Simulation summary

Q: What does HSE06 give for Ba2Zn4AlGaSn2 (space group Amm2)?
A: The formation energy is -0.39 eV per atom.

Task: estimate the B3PW91 result for SnSi7 (space group Amm2) (+2.25% uniaxial strain along [001], other dimensions held).
Answer: calculated band gap 1.21 eV